First-principles data

[r2SCAN] TmYBi2 (I41/amd, No. 141): E_form = -1.1 eV per atom
[r²SCAN+rVV10] Ru9Zn6GeSb8 (Fm-3m, No. 225), (311) facet: γ_surf = 1.8 J/m2
[r²SCAN+rVV10] LiSc2Te4 (R-3m, No. 166): mean atomic volume = 28 Å³/atom
[optB86b-vdW] ThSnO2F2 (P4mm, No. 99): net spin moment = 0.0 μB per atom